{"formula": "Zr2NiP2", "sg": "P63/mmc", "xc": "DFT-r2SCAN", "ρa(300 K) [μΩ·cm]": 29, "ρ (I ∥ c) at 300 K [μΩ·cm]": 36}
{"formula": "Ca2V2O7", "sg": "P-1", "xc": "DFT-r2SCAN", "Δa/a0 in percent at a ΔV/V0 of 1%": 0.26, "Δb/b (%) per 1% ΔV/V": 0.45, "percentage lattice strain Δc/c at 1% volume dilatation": 0.39}
{"formula": "BiAl2SbO8", "sg": "Cmmm", "case": "at a temperature of 600 K", "xc": "DFT-r2SCAN", "wavenumber below which vibrational modes carry 50% of the heat current [1/cm]": 89, "wavenumber below which vibrational modes carry 90% of the heat current [1/cm]": 285}
{"formula": "Hf2ZrNi4Bi4", "sg": "I-42m", "case": "negative charge carriers (e⁻)", "xc": "r2SCAN + spin-orbit coupling", "remark": "The undoped crystal's own electrons and holes change the coefficient by 10 μV/K or more up to 10¹⁸ per cm³ at 600 K and up to 10¹⁹ at 900 K, and the second set's often at heavier doping and lower temperature too. Those values hang on the gap, and on giving electrons and holes the same relaxation time. HSE06 gives these bands a gap of 0.63 eV", "peak relaxation-time-normalized power factor at 300 K with S at least 100 μV K⁻¹ in absolute value [×10¹⁰ W/(m K² s)]": 12}
{"formula": "Mg2InSbN4", "sg": "Pmn21", "xc": "DFT-r2SCAN", "rms displacement of Mg along the a axis at 298 K [angstrom]": 0.074, "rms vibrational amplitude of Mg in the b direction at 298 K [angstrom]": 0.072, "u_rms,∥c(Mg, 298 K) [angstrom]": 0.077, "rms displacement of In along the a axis at 298 K [angstrom]": 0.066, "rms vibrational amplitude of In in the b direction at 298 K [angstrom]": 0.072, "u_rms,∥c(In, 298 K) [angstrom]": 0.072}
{"formula": "RbBa2BiO5", "sg": "Immm", "case": "at a temperature of 300 K", "xc": "DFT-r2SCAN", "a-axis phonon thermal conductivity κph [W/mK]": 2.2, "κ_lat (b axis) [W/mK]": 1.6, "lattice thermal conductivity along the c axis [W/mK]": 1.6}
{"formula": "LaP3O9", "sg": "C2221", "case": "electrons", "xc": "HSE06 + spin-orbit coupling", "S at carrier concentration 1e+18 cm⁻³ and T = 900 K [μV K⁻¹]": -580, "S at carrier concentration 1e+19 cm⁻³ and T = 900 K [μV K⁻¹]": -383, "S at carrier concentration 1e+20 cm⁻³ and T = 900 K [μV K⁻¹]": -198, "S at carrier concentration 1e+21 cm⁻³ and T = 900 K [μV K⁻¹]": -64}
{"formula": "AgCu2PS4", "sg": "Pmn21", "case": "at a temperature of 300 K", "xc": "DFT-r2SCAN", "third- to second-order force ratio F3/F2 in percent at classical thermal displacements": 22, "% of heat-carrying phonon scattering from 4ph processes": 19, "coherences' conductivity κC as a percentage of total lattice thermal conductivity": 13}